Simulation summary

SnCrCs2Br6 in #123; HSE06; computed minimum direct energy gap 0.47 eV